First-principles data

| crystal | space group | case | theory | remark | result |
|---|---|---|---|---|---|
| CoAu₂In₃ | P3m1 | - | PW91 | - | spin polarization near the Fermi level -31.92 %; largest atomic spin magnetic moment 1.513 μ_B |
| HfVO₄ | P2₁/c | uniaxial strain ∥ [010]: -1.6% | DFT (PBEsol) | doubtful: the average over energy may be far from the value at the Fermi level itself, and can even change the other way | spin polarization near the Fermi level 95.61 % |